crystal	system	functional	remark	result
Ge incorporated on Ga or In sites at the In0.5Ga0.5P/GaAs(001) heterojunction interface	at a coverage of 1.56 × 10¹⁴ atoms cm⁻²	r2SCAN meta-GGA	-	substitutional impurity energy on the indium site in the bulk region of In0.5Ga0.5P, referenced to the principal interface site 0.10 eV
Bi in place of Si at the interface of C49-TiSi2(131) on Si(111)	1.3×10¹⁴ per cm²	HSE06 hybrid DFT	an idealized interface; the same calculation in r2SCAN failed its lab check	relative energy when substituting for Si in the bulk-like region of Si (main interface site = 0) 1.24 eV; substitutional impurity energy in the third atomic plane of silicon, referenced to the principal interface site 0.02 eV; energy of the substitutional solute in the first atomic layer on the Si side, relative to the primary interface site 0.00 eV; E(X_Si, bulk C49-TiSi2) − E(main interface site) 2.42 eV
Pd in place of Ni at the interface of NiSi(010) on Si(001)	1.69×10¹⁴ per cm²	r2SCAN meta-GGA	an idealized interface; this method failed its lab check	ΔE (main interface site → interstitial site in Si interior) 1.89 eV; relative energy (Ni site in the 2nd atomic layer of NiSi vs. main interface site) 0.00 eV; site energy for Ni-site substitution in the third atomic plane of NiSi (referenced to the main interfacial site) 0.49 eV; substitutional impurity energy on the nickel site in the bulk region of NiSi, referenced to the principal interface site 0.39 eV
Bi incorporated on As or P sites at the In0.5Al0.5As/InP(001) heterojunction interface	at a coverage of 1.43 × 10¹⁴ atoms cm⁻²	HSE06 hybrid DFT	-	substitutional impurity energy on the phosphorus site in the bulk region of InP, referenced to the principal interface site 0.04 eV; relative energy E_rel at the phosphorus site in the 4th atomic plane of InP (main interface site as reference) 0.03 eV; relative energy (P site in the 2nd atomic layer of InP vs. main interface site) 0.00 eV; substitutional impurity energy on the arsenic site in the bulk region of In0.5Al0.5As, referenced to the principal interface site 0.09 eV
Sb incorporated on Ge or Si sites at the boundary between the Si0.5Ge0.5 layer and the underlying Si(001)	at a coverage of 1.69 × 10¹⁴ atoms cm⁻²	HSE06 hybrid DFT	the alloy is an ordered stand-in	relative energy when substituting for Si in the bulk-like region of Si (main interface site = 0) 0.00 eV; substitutional impurity energy in the third atomic plane of silicon, referenced to the principal interface site 0.00 eV; energy of the substitutional solute in the first atomic layer on the Si side, relative to the primary interface site 0.01 eV; substitutional impurity energy on the germanium site in the bulk region of Si0.5Ge0.5, referenced to the principal interface site 0.05 eV
In0.5Al0.5As/In0.5Ga0.5As(001) heterojunction with an interfacial F interstitial	at a coverage of 1.44 × 10¹⁴ atoms cm⁻²	HSE06 hybrid DFT	-	ΔE (interstitial in In0.5Ga0.5As interior minus main interface site) 0.74 eV; energy change on moving from the main interface site to an interstitial site in the interface 0.00 eV; ΔE (interstitial in In0.5Al0.5As interior minus main interface site) 0.05 eV
Mg in place of Ga at the interface of Al(001) on GaAs(001), ending in As	1.56×10¹⁴ per cm²	r2SCAN meta-GGA	an idealized interface; this method failed its lab check on Si and Ge	substitutional impurity energy on the gallium site in the bulk region of GaAs, referenced to the principal interface site 0.51 eV; relative energy (Ga-site substitution in the 6th GaAs atomic layer vs. main interfacial site) 0.40 eV; relative energy E_rel at the gallium site in the 4th atomic plane of GaAs (main interface site as reference) 0.28 eV; relative energy (Ga site in the 2nd atomic layer of GaAs vs. main interface site) 0.00 eV
La in place of Ge or Si at the interface of SiO2 on Si0.75Ge0.25(001)	1.66×10¹⁴ per cm²	r2SCAN meta-GGA	energies inside the insulator are largely the cost of charging the slab; a lone dopant may differ; an idealized interface; this method failed its lab check	substitutional impurity energy on the germanium site in the bulk region of Si0.75Ge0.25, referenced to the principal interface site 1.37 eV; substitutional impurity energy on the silicon site in the bulk region of Si0.75Ge0.25, referenced to the principal interface site 1.37 eV; relative energy (Ge-site substitution in the 6th Si0.75Ge0.25 atomic layer vs. main interfacial site) 1.37 eV; site energy for Ge-site substitution in the third atomic plane of Si0.75Ge0.25 (referenced to the main interfacial site) 1.08 eV; total energy with the impurity replacing Si in the first atomic layer of Si0.75Ge0.25 minus that with it at the main interface site 0.00 eV; energy of the dopant on an interfacial Si site with respect to the main interface site 0.07 eV
B in place of Ge or Si at the interface of Ge on Si0.25Ge0.75(001)	1.59×10¹⁴ per cm²	r2SCAN meta-GGA	the alloy is an ordered stand-in	substitutional impurity energy on the germanium site in the bulk region of Si0.25Ge0.75, referenced to the principal interface site 0.08 eV; substitutional impurity energy on the silicon site in the bulk region of Si0.25Ge0.75, referenced to the principal interface site 0.08 eV; relative energy (Ge-site substitution in the 6th Si0.25Ge0.75 atomic layer vs. main interfacial site) 0.09 eV; site energy for Si-site substitution in the third atomic plane of Si0.25Ge0.75 (referenced to the main interfacial site) 0.03 eV; relative energy (Si site in the 2nd atomic layer of Si0.25Ge0.75 vs. main interface site) 0.02 eV; total energy with the impurity replacing Ge in the first atomic layer of Si0.25Ge0.75 minus that with it at the main interface site 0.02 eV
Si(111)/Er3Si5(0001) heterointerface with C atoms occupying Si sites	at a coverage of 1.3 × 10¹⁴ atoms cm⁻²	r2SCAN meta-GGA	another sort of site lies lower; an idealized interface; this method failed its lab check	substitutional impurity energy on the silicon site in the bulk region of Er3Si5, referenced to the principal interface site 0.60 eV; ΔE (interstitial in Er3Si5 interior minus main interface site) -0.06 eV
N substituting for Ge at the interface between GeO2 and the Ge(001) substrate	at a coverage of 1.55 × 10¹⁴ atoms cm⁻²	r2SCAN meta-GGA	another sort of site lies lower; energies inside the oxide are probably several eV too high; an idealized interface; this method failed its lab check	substitutional impurity energy on the oxygen site in the bulk region of GeO2, referenced to the principal interface site 0.31 eV; substitutional impurity energy on the germanium site in the bulk region of GeO2, referenced to the principal interface site 6.93 eV
Se in place of Ge or Si at the interface of Si0.5Ge0.5 on Si(001)	1.69×10¹⁴ per cm²	HSE06 hybrid DFT	the alloy is an ordered stand-in	relative energy when substituting for Si in the bulk-like region of Si (main interface site = 0) 0.02 eV; energy of the substitutional solute in the first atomic layer on the Si side, relative to the primary interface site 0.02 eV; relative energy (Ge site in the 2nd atomic layer of Si0.5Ge0.5 vs. main interface site) 0.00 eV; substitutional impurity energy on the germanium site in the bulk region of Si0.5Ge0.5, referenced to the principal interface site 0.05 eV
interstitially incorporated K at the SiO2/Si(001) boundary, abrupt interface structure	at a coverage of 1.69 × 10¹⁴ atoms cm⁻²	r2SCAN meta-GGA	energies inside the insulator are largely the cost of charging the slab; a lone dopant may differ; an idealized interface; this method failed its lab check	ΔE (main interface site → interstitial site in Si interior) 4.60 eV; energy change on moving from the main interface site to an interstitial site in the interface 0.00 eV; ΔE (interstitial in SiO2 interior minus main interface site) 0.14 eV
NiGe(001) contact to Ge(001) with silicon substituted for germanium at the interface	at a coverage of 1.03 × 10¹⁴ atoms cm⁻²	r2SCAN meta-GGA	the contact is strongly strained; an idealized interface; this method failed its lab check	relative energy when substituting for Ge in the bulk-like region of Ge (main interface site = 0) 0.41 eV; relative energy (Ge site in the 7th atomic layer of Ge vs. main interface site) 0.43 eV; substitutional impurity energy in the third atomic plane of germanium, referenced to the principal interface site 0.38 eV; energy of the substitutional solute in the first atomic layer on the Ge side, relative to the primary interface site 0.37 eV; relative energy (Ge-site substitution in the 6th NiGe atomic layer vs. main interfacial site) 0.00 eV; substitutional impurity energy on the germanium site in the bulk region of NiGe, referenced to the principal interface site 0.08 eV
Si(001)/HfSi2(010) heterointerface with P atoms occupying Si sites	at a coverage of 1.69 × 10¹⁴ atoms cm⁻²	r2SCAN meta-GGA	the contact is strongly strained; an idealized interface; this method failed its lab check	substitutional impurity energy on the silicon site in the bulk region of HfSi2, referenced to the principal interface site 0.13 eV
Te in place of As at the interface of Pd(001) on GaAs(001)	1.56×10¹⁴ per cm²	HSE06 hybrid DFT	a lone dopant may differ; an idealized interface; the same calculation in r2SCAN failed its lab check on Si and Ge	substitutional impurity energy on the arsenic site in the bulk region of GaAs, referenced to the principal interface site 1.23 eV; relative energy E_rel at the arsenic site in the 4th atomic plane of GaAs (main interface site as reference) 0.39 eV; relative energy (As site in the 2nd atomic layer of GaAs vs. main interface site) 0.00 eV
Al substituting for Si at the Si(001)/SiO2 interface (dimer-containing model)	at a coverage of 1.69 × 10¹⁴ atoms cm⁻²	r2SCAN meta-GGA	energies inside the insulator are largely the cost of charging the slab; an idealized interface; this method failed its lab check	relative energy when substituting for Si in the bulk-like region of Si (main interface site = 0) 1.04 eV; relative energy ΔE (Si site, Si atomic layer 6, main interface site = 0) 1.02 eV; substitutional impurity energy in the third atomic plane of silicon, referenced to the principal interface site 0.94 eV; energy of the substitutional solute in the first atomic layer on the Si side, relative to the primary interface site 0.00 eV; substitutional impurity energy on the silicon site in the bulk region of SiO2, referenced to the principal interface site 1.90 eV
Si(111)/Er3Si5(0001) heterointerface with Al atoms occupying Si sites	at a coverage of 1.3 × 10¹⁴ atoms cm⁻²	r2SCAN meta-GGA	an idealized interface; this method failed its lab check	relative energy when substituting for Si in the bulk-like region of Si (main interface site = 0) 0.94 eV; relative energy ΔE (Si site, Si atomic layer 6, main interface site = 0) 0.76 eV; substitutional impurity energy in the third atomic plane of silicon, referenced to the principal interface site 0.45 eV; substitutional impurity energy in the second atomic plane of silicon, referenced to the principal interface site 0.00 eV; energy of the substitutional solute in the first atomic layer on the Si side, relative to the primary interface site 0.43 eV; relative energy (Si site in the 2nd atomic layer of Er3Si5 vs. main interface site) 0.11 eV
Bi in place of Ge or Si at the interface of Si0.75Ge0.25 on Si(001)	1.69×10¹⁴ per cm²	r2SCAN meta-GGA	the alloy is an ordered stand-in	relative energy when substituting for Si in the bulk-like region of Si (main interface site = 0) 0.04 eV; relative energy ΔE (Si site, Si atomic layer 6, main interface site = 0) 0.04 eV; substitutional impurity energy in the third atomic plane of silicon, referenced to the principal interface site 0.02 eV; substitutional impurity energy in the second atomic plane of silicon, referenced to the principal interface site 0.02 eV; energy of the substitutional solute in the first atomic layer on the Si side, relative to the primary interface site 0.06 eV; total energy with the impurity replacing Si in the first atomic layer of Si0.75Ge0.25 minus that with it at the main interface site 0.04 eV
Sb substituting for Si at the interface between GaP and the Si(001) substrate	at a coverage of 1.69 × 10¹⁴ atoms cm⁻²	r2SCAN meta-GGA	-	relative energy when substituting for Si in the bulk-like region of Si (main interface site = 0) -0.03 eV; relative energy (Si site in the 7th atomic layer of Si vs. main interface site) -0.02 eV; substitutional impurity energy in the third atomic plane of silicon, referenced to the principal interface site 0.04 eV; substitutional impurity energy in the second atomic plane of silicon, referenced to the principal interface site 0.00 eV; energy of the substitutional solute in the first atomic layer on the Si side, relative to the primary interface site 0.55 eV
Zn in place of Al, Ga or In at the interface of In0.5Al0.5As on In0.5Ga0.5As(001)	1.44×10¹⁴ per cm²	HSE06 hybrid DFT	-	substitutional impurity energy on the gallium site in the bulk region of In0.5Ga0.5As, referenced to the principal interface site -0.03 eV; relative energy E_rel at the gallium site in the 4th atomic plane of In0.5Ga0.5As (main interface site as reference) 0.00 eV; relative energy (Ga site in the 2nd atomic layer of In0.5Ga0.5As vs. main interface site) 0.03 eV; substitutional impurity energy on the aluminum site in the bulk region of In0.5Al0.5As, referenced to the principal interface site 0.14 eV
Te in place of Si at the interface of SiO2 on Si(001), rough model	1.69×10¹⁴ per cm²	r2SCAN meta-GGA	energies inside the oxide are probably several eV too high; a lone dopant may differ; an idealized interface; this method failed its lab check	relative energy when substituting for Si in the bulk-like region of Si (main interface site = 0) 1.43 eV; relative energy ΔE (Si site, Si atomic layer 6, main interface site = 0) 1.41 eV; substitutional impurity energy in the third atomic plane of silicon, referenced to the principal interface site 0.86 eV; energy of the dopant on an interfacial Si site with respect to the main interface site 0.00 eV; energy of the substitutional solute in the first atomic layer on the Si side, relative to the primary interface site 2.26 eV; substitutional impurity energy in the second atomic plane of silicon, referenced to the principal interface site 1.01 eV
C in place of As at the interface of Al0.5Ga0.5As on GaAs(001)	1.56×10¹⁴ per cm²	HSE06 hybrid DFT	-	substitutional impurity energy on the arsenic site in the bulk region of GaAs, referenced to the principal interface site 0.21 eV; total energy with the impurity replacing As in the first atomic layer of GaAs minus that with it at the main interface site 0.13 eV; relative energy (As site in the 2nd atomic layer of Al0.5Ga0.5As vs. main interface site) 0.00 eV; substitutional impurity energy on the arsenic site in the bulk region of Al0.5Ga0.5As, referenced to the principal interface site 0.07 eV
Sc_Ni at the NiSi(100)/Si(111) interface	at a coverage of 1.3 × 10¹⁴ atoms cm⁻²	r2SCAN meta-GGA	another sort of site lies lower; the contact is strongly strained; an idealized interface; this method failed its lab check	ΔE (main interface site → interstitial site in Si interior) 2.03 eV; total energy with the impurity replacing Ni in the first atomic layer of NiSi minus that with it at the main interface site 0.23 eV; relative energy (Si site in the 2nd atomic layer of NiSi vs. main interface site) -0.80 eV; relative energy E_rel at the nickel site in the 4th atomic plane of NiSi (main interface site as reference) 0.00 eV; substitutional impurity energy on the nickel site in the bulk region of NiSi, referenced to the principal interface site 1.26 eV; substitutional impurity energy on the silicon site in the bulk region of NiSi, referenced to the principal interface site 0.46 eV